Within PBE+rVV10L, the (001) surface plane of alpha-cristobalite silicon dioxide [P4_32_12] (5.3 Å thin film) (remark: doubtful: it includes the strain energy of another functional's geometry) is found to have a surface energy of 2.06 J/m². Measurements on SiO2 (amorphous) find a mean surface energy of 0.27 J/m² (surface enthalpy). orthorhombic Hf2SiGeO8 [C222] was studied in PBE, where its energy of formation equals -2.71 eV per atom.